Calculated properties

Gd2CSe (#194) | GGA-PBE | volume per atom 21.2 A^3/atom
PdIrF6 (R-3) | r²SCAN | crystal density 6.50 g cm⁻³ | formation energy ΔEcp relative to the most competing phases -71 meV atom⁻¹ | cohesive energy Ec 3.65 eV per atom
antimony(III) telluride (#12) | r2SCAN+rVV10 | heat of formation -0.09 eV per atom [lab value: Sb2Te3 (rhombohedral, R-3m): formation enthalpy -56.5 kJ/mol (298 K)]
Ag7Cr2F9 (#143) | r²SCAN | crystal density 6.45 g cm⁻³ | formation energy ΔEcp relative to the most competing phases 67 meV atom⁻¹ | cohesive energy Ec 3.68 eV per atom | total DOS at the Fermi energy 0.05 per eV per atom
CdAlPS (Pmn21) | r2SCANh | volume per atom 22.4 A^3/atom
bismuth cobaltite (#62), ISPIN = 1 | r2SCAN+U | heat of formation -1.19 eV per atom
Ca2MnSb2 (#132) | r²SCAN | crystal density 4.39 g cm⁻³ | formation energy ΔEcp relative to the most competing phases 27 meV atom⁻¹ | cohesive energy Ec 3.44 eV per atom
Li2NiCoO4 (P2/m) | r2SCAN+U | crystal density 4.97 g cm⁻³ | formation energy ΔEcp relative to the most competing phases 10 meV atom⁻¹ | total DOS at the Fermi energy 0.03 per eV per atom
MnAgAu (Pnma), transition: Curie | PBE force theorem, mean field | TC (MFA, magnetic force theorem) 879 K
lithium orthosilicate (#215) | HSE | net spin moment 0.00 Bohr magnetons per atom
Ti2CdC MAX phase | r²SCAN | theoretical bandgap 0.00 eV
Ta4NiP (#97) | r²SCAN | volume per atom 15.4 A^3/atom
BaZrTe3 (Pnma) | r2SCAN+rVV10 | volume per atom 33.5 A^3/atom
T2-phase Ta5GeB2 | r²SCAN | volume per atom 14.2 A^3/atom
BaSr2AlO4F (#140) | r²SCAN | heat of formation -3.36 eV per atom
Nb9B2C7 (#65) | r²SCAN | theoretical bandgap 0.00 eV
rosiaite-type lead metaantimonate | r2SCAN+rVV10 | heat of formation -1.60 eV per atom
LiMgAlF6 (P2) | r²SCAN | heat of formation -3.71 eV per atom
MnB2O4 (#4), u: 5.8, double counting: following, kelvin: 600 | PBEsol+DMFT at 600 K with U = 5.8 eV, paramagnetic | DMFT-calculated electronic gap of the paramagnet 5.7 eV | max. long-lived local moment mz (DMFT, PM phase) 4.9 Bohr magnetons | largest equal-time local moment along one axis in DMFT 4.88 Bohr magnetons
BaCo2N2 (I4/mcm) | GGA-PBE | net spin moment 0.00 Bohr magnetons per atom
Na2Ti3Cl8 (R-3m) | GGA-PBE | heat of formation -1.55 eV per atom
BaMn2O4 (Ama2) | a learned potential, which relaxed it where DFT didn't | volume after relaxation with a machine-learning potential only 12.92 A^3/atom | E_form (relaxed and evaluated with an ML potential) -2.333 eV per atom | energy above hull after MLIP-only relaxation 84 meV atom⁻¹
Li2Pt (P6/mmm) | HSE | theoretical bandgap 0.00 eV
V(P2)(SO4) (#85) | r2SCAN+U | heat of formation -1.11 eV per atom
cubic antiperovskite Mn3InN | DFT-LDA | net magnetic moment per magnetic atom induced by 1% strain 0.034 Bohr magnetons | magnetisation induced by a 1% strain 17 mT | energy gain of the unstrained magnetic order over the lowest-energy collinear order 62.7 meV per magnetic atom
TlBi2Br7 (#2) | HSEsol | heat of formation -0.80 eV per atom
LiEu2CuSb2 (#164) | r²SCAN | volume per atom 25.4 A^3/atom
Li5Ta3S10 (#12), ISPIN = 1 | r²SCAN | crystal density 4.46 g cm⁻³ | cohesive energy Ec 4.67 eV per atom
silver hexachloroplatinate (#162) | r²SCAN | net spin moment 0.00 Bohr magnetons per atom
KNbCl3 (P63/mmc) | r²SCAN | heat of formation -1.66 eV per atom
barium hexafluorohafnate (#67) | GGA-PBE | volume per atom 15.4 A^3/atom
CuHgSBr (#51) | HSE06+D3 | theoretical minimum direct energy gap 2.13 eV | crystal density 6.70 g cm⁻³ | formation energy ΔEcp relative to the most competing phases -4 meV atom⁻¹ [lab value: CuHgSBr (orthorhombic): density 6.6 g/cm³ (298 K, calculated from X-ray cell)]